DFT results

compound  case  functional  remark  ground-state intrinsic atomic orbital (IAO) charge on the molybdenum atom [e]
1L MoS2 covered by amorphous Al2O3  Mo atom (bonded to 5 S at 2.37 to 2.39 Å; 2.4 Å from the defect's centre; 2.9 Å into the monolayer MoS2 from the other interface) at an S vacancy (charge -2; spin moment 2 μB; 1.6 Å into the monolayer MoS2 from the interface) in a stack  HSE06 on HSE06+D3(BJ) geometries  one small model of the interface  0.33